zinc-blende InP (#216), P_In–Sn_In center, most stable configuration of each charge state by HSE06 hybrid DFT (remark: the pair may not be bound) → min eig(Pij), elastic dipole tensor, q = +2, EF − E_VBM = 0 (positive for expansion) -6.6 eV, P2 (principal elastic dipole components ordered P1 ≤ P2 ≤ P3, positive = expansive), q = +2, EF = E_VBM -6.2 eV, maximum eigenvalue of the elastic dipole tensor Pij for q = +2 and EF = E_VBM (positive = expansive) 3.0 eV
rutile SnO2, In_Sn–In_Sn center, most stable configuration of each charge state by DD-r2SCAN (remark: the pair may not be bound; not checked against measurements) → min eig(Pij), elastic dipole tensor, q = -2, EF − E_VBM = 0 (positive for expansion) 13.4 eV, P2 (principal elastic dipole components ordered P1 ≤ P2 ≤ P3, positive = expansive), q = -2, EF = E_VBM 14.0 eV, maximum eigenvalue of the elastic dipole tensor Pij for q = -2 and EF = E_VBM (positive = expansive) 16.0 eV
beta-Si3N4, Al_Si–C_Si center, most stable configuration of each charge state by r2SCAN meta-GGA (remark: not checked against measurements) → min eig(Pij), elastic dipole tensor, q = -1, EF − E_VBM = 0 (positive for expansion) -11.4 eV, P2 (principal elastic dipole components ordered P1 ≤ P2 ≤ P3, positive = expansive), q = -1, EF = E_VBM -8.9 eV, maximum eigenvalue of the elastic dipole tensor Pij for q = -1 and EF = E_VBM (positive = expansive) -8.8 eV
zinc-blende GaAs (F-43m), Mg on Ga's site next to Sn on Ga's site, in its lowest form at each charge by HSE06 hybrid DFT → P_min (q = 0), lowest principal value of the elastic dipole tensor Pij (P > 0 for expansion) 7.7 eV, intermediate principal elastic dipole component, charge 0 (sign convention: positive = expansive) 8.1 eV, maximum eigenvalue of the elastic dipole tensor Pij for q = 0 (positive = expansive) 8.1 eV
4H-SiC, Cl_C–Mg_Si center, most stable configuration of each charge state by r2SCAN meta-GGA (remark: not checked against measurements) → min eig(Pij), elastic dipole tensor, q = +1, EF − E_VBM = 0 (positive for expansion) 16.6 eV, P2 (principal elastic dipole components ordered P1 ≤ P2 ≤ P3, positive = expansive), q = +1, EF = E_VBM 23.3 eV, maximum eigenvalue of the elastic dipole tensor Pij for q = +1 and EF = E_VBM (positive = expansive) 26.8 eV
alpha-Al2O3 (#167), Zr_Al–Zr_Al center, most stable configuration of each charge state by r2SCAN meta-GGA (remark: the supercell may bias an open shell's anisotropy; not checked against measurements) → min eig(Pij), elastic dipole tensor, q = -1, EF − E_VBM = 0 (positive for expansion) 31.4 eV, P2 (principal elastic dipole components ordered P1 ≤ P2 ≤ P3, positive = expansive), q = -1, EF = E_VBM 42.8 eV, maximum eigenvalue of the elastic dipole tensor Pij for q = -1 and EF = E_VBM (positive = expansive) 54.3 eV
alpha-quartz SiO2, P_Si–V_Si center, most stable configuration of each charge state by DD-r2SCAN (remark: depends on the cell's size; the supercell may bias an open shell's anisotropy; not checked against measurements) → min eig(Pij), elastic dipole tensor, q = +1, EF − E_VBM = 0 (positive for expansion) -27.7 eV, P2 (principal elastic dipole components ordered P1 ≤ P2 ≤ P3, positive = expansive), q = +1, EF = E_VBM 0.9 eV, maximum eigenvalue of the elastic dipole tensor Pij for q = +1 and EF = E_VBM (positive = expansive) 13.7 eV
ZnTe (F-43m), Al on Zn's site next to interstitial H, in its lowest form at each charge by HSE06 hybrid DFT (remark: the pair may not be bound; not checked against measurements) → min eig(Pij), elastic dipole tensor, q = +2, EF − E_VBM = 0 (positive for expansion) 7.4 eV, P2 (principal elastic dipole components ordered P1 ≤ P2 ≤ P3, positive = expansive), q = +2, EF = E_VBM 7.6 eV, maximum eigenvalue of the elastic dipole tensor Pij for q = +2 and EF = E_VBM (positive = expansive) 9.8 eV
wurtzite GaN (#186), Mn_Ga–Li_i center, most stable configuration of each charge state by HSE06 hybrid DFT (remark: the pair may not be bound; not checked against measurements) → min eig(Pij), elastic dipole tensor, q = +2, EF − E_VBM = 0 (positive for expansion) 1.1 eV, P2 (principal elastic dipole components ordered P1 ≤ P2 ≤ P3, positive = expansive), q = +2, EF = E_VBM 7.2 eV, maximum eigenvalue of the elastic dipole tensor Pij for q = +2 and EF = E_VBM (positive = expansive) 12.0 eV
zinc-blende ZnS (F-43m), Cr on Zn's site, in its lowest form at each charge by DD-r2SCAN (remark: not checked against measurements) → P_min (q = 0), lowest principal value of the elastic dipole tensor Pij (P > 0 for expansion) 0.2 eV, intermediate principal elastic dipole component, charge 0 (sign convention: positive = expansive) 3.3 eV, maximum eigenvalue of the elastic dipole tensor Pij for q = 0 (positive = expansive) 3.3 eV
zinc-blende GaP (F-43m), Hf on Ga's site, in its lowest form at each charge by r2SCAN meta-GGA (remark: not checked against measurements) → P_min (q = 0), lowest principal value of the elastic dipole tensor Pij (P > 0 for expansion) 4.1 eV, intermediate principal elastic dipole component, charge 0 (sign convention: positive = expansive) 7.4 eV, maximum eigenvalue of the elastic dipole tensor Pij for q = 0 (positive = expansive) 7.4 eV
hexagonal La2O3 (P-3m1), Al on La's site next to N on O's site, in its lowest form at each charge by r2SCAN meta-GGA (remark: the supercell may bias an open shell's anisotropy; not checked against measurements) → min eig(Pij), elastic dipole tensor, q = +2, EF − E_VBM = 0 (positive for expansion) -11.2 eV, P2 (principal elastic dipole components ordered P1 ≤ P2 ≤ P3, positive = expansive), q = +2, EF = E_VBM -2.7 eV, maximum eigenvalue of the elastic dipole tensor Pij for q = +2 and EF = E_VBM (positive = expansive) 4.1 eV